DFT results

When Cl-doped HfS2 (P3̅m1), 5.56% Cl_S, 1.7×10²¹ cm⁻³ (bulk layered structure, periodically repeated neutral impurities, r2SCAN+rVV10 lattice of the pure host, spin-orbit coupling not included) is calculated with HSE06 on r2SCAN+rVV10 geometries (remark: this method missed its lab check), the electron effective mass from the plasma frequency is 0.714 m_0 and the unscreened plasma energy ħω_p is 1.79 eV.
We ran HSEsol on the H_i–Ga_Si center in alpha-quartz SiO2 (P3221) (most favourable atomic arrangement for each defect charge) (remark: not checked against measurements) and found that its donor level (+/0) above Ev is 0.18 eV, its pressure coefficient of ε(+1/0) − EV is 20 meV/GPa and its pressure coefficient of the (+1/0) transition level relative to the conduction band, as depth below the CBM is 84 meV/GPa.
We ran PBEsol on atomic site-swapping disorder in Al2Ti (Cmmm) (LRO parameter η = -0.01 (η = 1 perfectly ordered, η = 0 random), spins initialized parallel) (remark: relaxed without spin) and found that its theoretical density is 3.52 g cm⁻³ and its volume change relative to the perfect crystal with the same number of lattice sites (uncertainty at least 0.5 percentage points) is 3.1 %.
We ran r2SCAN on substitutional nitrogen (N_O) near the interface in an amorphous HfO2-on-In3GaZn2O8 stack, both layers amorphous (at a depth of 0.5 Å in amorphous HfO2 from interface 1, with 2 Hf, 1 In and 1 Zn nearest neighbors) (remark: one site in one model; a metastable level in HSE06; includes a wider rearrangement of the stack; not converged with the cell's size; the same calculation in HSE06 missed its lab check) and found that its thermodynamic charge-state transition energy (+4/+3) measured from the valence band top of amorphous In3GaZn2O8 is 0.96 eV, its thermodynamic charge-state transition energy (+4/+2) measured from the valence band top of amorphous In3GaZn2O8 is 0.40 eV and its thermodynamic charge-state transition energy (+2/+1) measured from the valence band top of amorphous In3GaZn2O8 is 0.55 eV.
When the Zn_Ga–Si_Ga center in β-Ga2O3 (C2/m) (defect charge 0, Ga site with CN = 4, C1 point symmetry) is calculated with PBEsol at r2SCAN's lattice, the mean Si–O distance (defect Si to 4 O neighbours) is 1.659 angstrom.
We ran PBEsol on lattice diffusion of O in Mo (remark: the same calculation in r2SCAN missed its lab check; the path in the bulk is nearly flat, and its top is unsure) and found that its activation energy of diffusion, Ea, with any defect formation energy included is 0.07 eV.
When a surface Hf atom (bonded to 6 O, and to O of the adsorbate; 2.0 Å below the adsorbate-free surface's top heavy atom) beside intact adsorbed acetylacetone (enol) on hydroxylated monoclinic HfO2(-111) slab carrying 2.3 terminal OH groups, 2.3 bridging OH groups and 2.3 H2O molecules per square nanometer of surface (coverage = 0.76/nm2) is calculated with r2SCAN ΔSCF on r2SCAN+rVV10 geometries (remark: its lab check passed, but had no case like this; at best metastable, as a reacted form is lower; less sure for a transition metal in a compound), the Hf 4f7/2 core-level shift with respect to the substrate line is 0.27 eV, the Hf 4f7/2 XPS shift due to initial-state effects, measured from the substrate's own peak is 0.18 eV and the screening component of the substrate-referenced hafnium 4f7/2 binding-energy shift is 0.09 eV.
When an O atom (bonded to C, and to 2 Zn of the surface) of intact adsorbed hexafluoroacetylacetone (enol) on ZnO(0001) (wurtzite, hydroxylated, 5.6 bridging OH/nm²) (coverage = 0.92/nm2) is calculated with r2SCAN ΔSCF on r2SCAN+rVV10 geometries (remark: its lab check passed, but had no case like this; the slab has an unscreened polarization field; a bond of the surface opens), the screening component of the substrate-referenced oxygen 1s binding-energy shift is 0.76 eV.